Computed values

Task: estimate the DFT-PBEsol result for Li4RhH5 (I4/mmm) (DFT-r2SCAN optimised crystal structure).
Answer: Sharvin conductance per unit area through the (001) plane 0.419 ×10¹⁵ S/m², Sharvin conductance per unit area through the (100) plane 0.388 ×10¹⁵ S/m², Sharvin conductance per unit area through the (110) plane 0.370 ×10¹⁵ S/m², Sharvin conductance per unit area through the (101) plane 0.431 ×10¹⁵ S/m² and Sharvin conductance per unit area through the (111) plane 0.439 ×10¹⁵ S/m²

Q: What does LAK give for LaHg3 (P63/mmc) (r2SCAN structure)?
A: The Sharvin conductance per unit area through the (0001) plane is 0.490 ×10¹⁵ S/m², the Sharvin conductance per unit area through the (10-10) plane is 0.482 ×10¹⁵ S/m², the Sharvin conductance per unit area through the (11-20) plane is 0.489 ×10¹⁵ S/m² and the Sharvin conductance per unit area through the (10-11) plane is 0.480 ×10¹⁵ S/m².

Task: estimate the DFT (r2SCAN) result for Pt3Si (Pnma) (relaxed using the r2SCAN functional, c the shortest axis and b the longest).
Answer: Sharvin conductance per unit area through the (001) plane 0.256 ×10¹⁵ S/m², Sharvin conductance per unit area through the (100) plane 0.232 ×10¹⁵ S/m², Sharvin conductance per unit area through the (010) plane 0.295 ×10¹⁵ S/m², Sharvin conductance per unit area through the (110) plane 0.258 ×10¹⁵ S/m², Sharvin conductance per unit area through the (101) plane 0.246 ×10¹⁵ S/m² and Sharvin conductance per unit area through the (011) plane 0.270 ×10¹⁵ S/m²

Task: estimate the LAK result for LuNiSn4 (Cmmm) (after r2SCAN structural relaxation, unit cell with a < c < b).
Answer: Sharvin conductance per unit area through the (111) plane 0.425 ×10¹⁵ S/m²

Q: What does RPBE give for Ru2Si (Pnma) (remark: not checked against measurements)?
A: The Sharvin conductance per unit area through the (111) plane is 0.624 ×10¹⁵ S/m² and the direction-averaged specific Sharvin conductance is 0.595 ×10¹⁵ S/m².

Q: What does hybrid DFT (HSE06) give for Sc2Ni (Fd-3m) (DFT-r2SCAN optimised crystal structure)?
A: The Sharvin conductance per unit area through the (001) plane is 0.282 ×10¹⁵ S/m², the Sharvin conductance per unit area through the (110) plane is 0.291 ×10¹⁵ S/m² and the Sharvin conductance per unit area through the (111) plane is 0.290 ×10¹⁵ S/m².

Q: What does DFT (r2SCAN) give for Rb2Hg7 (P-3m1) (DFT-r2SCAN optimised crystal structure)?
A: The Sharvin conductance per unit area through the (0001) plane is 0.255 ×10¹⁵ S/m², the Sharvin conductance per unit area through the (10-10) plane is 0.256 ×10¹⁵ S/m², the Sharvin conductance per unit area through the (11-20) plane is 0.261 ×10¹⁵ S/m² and the Sharvin conductance per unit area through the (10-11) plane is 0.268 ×10¹⁵ S/m².

Task: estimate the DFT-PBEsol result for Zr2SbP (P63/mmc) (r2SCAN structure).
Answer: Sharvin conductance per unit area through the (0001) plane 0.163 ×10¹⁵ S/m², Sharvin conductance per unit area through the (10-10) plane 0.197 ×10¹⁵ S/m², Sharvin conductance per unit area through the (11-20) plane 0.200 ×10¹⁵ S/m² and Sharvin conductance per unit area through the (10-11) plane 0.197 ×10¹⁵ S/m²

Task: estimate the DFT (r2SCAN) result for θ-dinickel silicide (DFT-r2SCAN optimised crystal structure) (remark: the lattice has imaginary phonons at 295 K in one or more functionals).
Answer: Sharvin conductance per unit area through the (0001) plane 0.855 ×10¹⁵ S/m², Sharvin conductance per unit area through the (10-10) plane 0.977 ×10¹⁵ S/m², Sharvin conductance per unit area through the (11-20) plane 0.961 ×10¹⁵ S/m² and Sharvin conductance per unit area through the (10-11) plane 0.931 ×10¹⁵ S/m²

Q: What does LAK give for TaNiP2 (Pnma) (r2SCAN cell and atomic positions, with c > a > b)?
A: The Sharvin conductance per unit area through the (111) plane is 0.303 ×10¹⁵ S/m².

Q: What does DFT-PBEsol give for Cu3Au-type PdCu3 (remark: not checked against measurements)?
A: The Sharvin conductance per unit area through the (001) plane is 0.890 ×10¹⁵ S/m², the Sharvin conductance per unit area through the (110) plane is 0.960 ×10¹⁵ S/m², the Sharvin conductance per unit area through the (111) plane is 0.932 ×10¹⁵ S/m² and the direction-averaged specific Sharvin conductance is 0.931 ×10¹⁵ S/m².

Task: estimate the DFT (r2SCAN) result for Cu3Al (Pmmn) (r2SCAN structure, axes a < c < b).
Answer: Sharvin conductance per unit area through the (111) plane 0.983 ×10¹⁵ S/m²